Simulation summary

Task: estimate the RPBE on rescaled r2SCAN geometries result for B trapped at a vacancy of Ta in TaN (P-6m2) (B next to 2 N, including the vacancy's formation, B taken from B2H6 with release of H2, removed Ta referred to the pure element) (remark: not checked against measurements).
Answer: solution energy E_sol excluding zero-point energy 4.72 eV and solution energy E_sol with r²SCAN ZPE 4.42 eV

Task: estimate the DD-PBE0 on r2SCAN geometries result for Ru interstitial in a-La2Si2O7 (charge +2, Fermi level at mid-gap, mean over cells' lowest sites) (remark: not checked against measurements; a learned potential made the glass).
Answer: insertion energy relative to an isolated Ru atom -3.21 eV

Q: What does optB86b-vdW on r2SCAN geometries give for Al at the N position in titanium nitride (TiN) (Fm-3m) (rich limits set by the pure elements or spontaneous vacancies, ignoring other compounds) (remark: not checked against measurements)?
A: The solution energy of Al under Ti-rich conditions, relative to bulk Al is 5.81 eV and the solution energy of Al under N-rich conditions, relative to bulk Al is 8.32 eV.

Q: What does r2SCAN+rVV10 give for one HF molecule in phosphorus-doped oxide (PSG) with 1 P per 8 Si (Si32P4O74 cell) (at one cell's lowest site, centred 2.35 Å from the nearest atom of the undisturbed glass, closest contact H to O 1.47 Å) (remark: not checked against measurements; the glass is a bond-switching model)?
A: The solution energy (relative to the free gas, negative if bound) is -0.81 eV and the zero-point energy correction to the solution energy is 0.07 eV.

Task: estimate the r2SCAN+rVV10 on rescaled r2SCAN geometries result for vacancy-trapped oxygen in W (Im-3m) (O next to 5 W, including the vacancy's formation, O taken from H2O with release of H2) (remark: not checked against measurements).
Answer: solution energy E_sol excluding zero-point energy 3.60 eV and solution energy E_sol with r²SCAN ZPE 3.36 eV

Task: estimate the HSE06 on r2SCAN geometries result for an Ni-atom interstitial in amorphous SiCN:H film material with hydrogen concentration of 39 at.% (charge +3, Fermi level at mid-gap, mean over cells' lowest sites) (remark: not checked against measurements; the glass is a bond-switching model; charge or spin leaves the guest in some cells; an electronic state is unsure; the glass settled further in some cells; this method may prefer other sites).
Answer: insertion energy relative to an isolated Ni atom 2.97 eV

Task: estimate the r2SCAN+rVV10 on r2SCAN geometries result for Ru interstitial in a-La2O3 (charge +1, Fermi level at mid-gap, mean over cells' lowest sites) (remark: not checked against measurements; a learned potential made the glass; the glass settled further in some cells).
Answer: formation energy with μ_Ru = E(bulk Ru) 1.39 eV and insertion energy relative to an isolated Ru atom -5.28 eV

Q: What does PBE0-D3(BJ) on r2SCAN+rVV10 geometries give for one NO molecule in SiN:H (amorphous, H content 20 at.%, model Si44N62H26) (at one cell's lowest site, centred 2.05 Å from the nearest atom of the undisturbed glass, closest contact N to H 2.15 Å) (remark: not checked against measurements; the glass is a bond-switching model; the search can miss sites where the gas takes an electron or reacts)?
A: The solution energy (relative to the free gas, negative if bound) is 0.07 eV.

Q: What does DFT (r2SCAN) give for Fe on Ir's site in Ir (Fm-3m) (remark: not checked against measurements)?
A: The heat of solution of Fe from bulk iron is -0.36 eV.

Task: estimate the r2SCAN+rVV10 on r2SCAN geometries result for one excess Sr atom in hydrogenated a-SiN at 20 at.% H (charge +2, Fermi level at mid-gap, mean over cells' lowest sites) (remark: not checked against measurements; the glass is a bond-switching model; the guest binds to a flaw of the glass in some cells).
Answer: formation energy with μ_Sr = E(bulk Sr) -1.96 eV and insertion energy relative to an isolated Sr atom -3.94 eV

Q: What does PBEsol on r2SCAN geometries give for Ag at the Si position in tungsten silicide (WSi2) (I4/mmm) (remark: not checked against measurements; may not be converged with the cell's size)?
A: The dissolution energy of Ag with elemental bulk Ag and Si as reference states is 2.70 eV.

Task: estimate the rev-vdW-DF2 on r2SCAN+rVV10 geometries result for one Kr atom in amorphous-phase HfO2 (at one cell's lowest site, centred 0.35 Å from the nearest atom of the undisturbed glass, closest contact Kr to O 2.79 Å) (remark: not checked against measurements; a learned potential made the glass; bonds of the glass change).
Answer: solution energy (relative to the free gas, negative if bound) 3.11 eV

Task: estimate the DFT (r2SCAN) result for Al at the O position in iridium oxide (IrO2) (P4_2/mnm) (rich limits set by the pure elements or spontaneous vacancies, ignoring other compounds) (remark: not checked against measurements).
Answer: solution energy of Al under Ir-rich conditions, relative to bulk Al 0.62 eV and solution energy of Al under O-rich conditions, relative to bulk Al 2.05 eV

Task: estimate the PBEsol on r2SCAN geometries result for Mo at the Ta position in tantalum carbide (Ta2C) (P-3m1) (remark: not checked against measurements).
Answer: dissolution energy of Mo with elemental bulk Mo and Ta as reference states 0.74 eV

Q: What does DD-PBE0 on r2SCAN geometries give for aluminum interstitial in methylated silica glass (SiCOH) with two methyls per three silicon atoms (charge +1, Fermi level at mid-gap, mean over cells' lowest sites) (remark: not checked against measurements; the glass is a bond-switching model)?
A: The insertion energy relative to an isolated Al atom is -3.21 eV.

Task: estimate the optB86b-vdW on r2SCAN geometries result for Mn on a lattice site in Ta (Im-3m) (remark: not checked against measurements).
Answer: heat of solution of Mn from bulk manganese 0.05 eV

Task: estimate the DFT (r2SCAN) result for Cu interstitial in a-HfAl2O5 (charge +1, Fermi level at mid-gap, mean over cells' lowest sites) (remark: not checked against measurements; a learned potential made the glass; the glass settled further in some cells).
Answer: formation energy with μ_Cu = E(bulk Cu) 0.83 eV and insertion energy relative to an isolated Cu atom -3.06 eV

Task: estimate the optB86b-vdW on r2SCAN geometries result for Li at the Ru position in RuAl intermetallic (Pm-3m) (rich limits set by the pure elements or spontaneous vacancies, ignoring other compounds) (remark: not checked against measurements).
Answer: solution energy of Li under Ru-rich conditions, relative to bulk Li 0.52 eV and solution energy of Li under Al-rich conditions, relative to bulk Li -0.73 eV

Task: estimate the PBEsol on rescaled r2SCAN geometries result for N trapped at a vacancy of Al in NiAl (Pm-3m) (N next to 2 Ni and 3 Al, one Ni atom moved from its own site to a site of Al, including the vacancy's formation, N taken from N2 gas, removed Al referred to the pure element) (remark: not checked against measurements).
Answer: solution energy E_sol excluding zero-point energy 2.41 eV and solution energy E_sol with r²SCAN ZPE 2.44 eV

Q: What does PBEsol on rescaled r2SCAN geometries give for the V_Ni–B complex in nickel silicide (Ni3Si) (Pm-3m) (B next to 8 Ni and 4 Si, including the vacancy's formation, B taken from α-rhombohedral B, removed Ni referred to the pure element) (remark: not checked against measurements)?
A: The solution energy E_sol excluding zero-point energy is 0.97 eV.

Q: What does PBEsol on r2SCAN geometries give for Hf interstitial in a-Ti42C17N41 (relaxed from the largest voids, mean over sites) (remark: not checked against measurements; a learned potential made the glass)?
A: The formation energy with μ_Hf = E(bulk Hf) is -2.42 eV.

Q: What does r2SCAN on r2SCAN+rVV10 geometries give for one CH4 molecule in low-density amorphous SiO2 (at one cell's lowest site, centred 3.45 Å from the nearest atom of the undisturbed glass, closest contact H to O 2.93 Å) (remark: not checked against measurements; the glass is a bond-switching model)?
A: The solution energy (relative to the free gas, negative if bound) is -0.13 eV.

Q: What does DFT (r2SCAN) give for Si at the N position in niobium nitride (Nb2N) (P-31m) (the lowest of the inequivalent sites) (remark: not checked against measurements)?
A: The Si impurity formation energy, referenced to bulk Si and N2 is 4.60 eV.

Task: estimate the r2SCAN+rVV10 on rescaled r2SCAN geometries result for interstitial Cl in Pt (Fm-3m) (most stable site, Cl next to 4 Pt, Cl taken from HCl with release of H2) (remark: not checked against measurements; run without spin, though r2SCAN would give the crystal moments; the small cell strains the interstitial, raising its energy).
Answer: solution energy E_sol excluding zero-point energy 6.22 eV and solution energy E_sol with r²SCAN ZPE 6.25 eV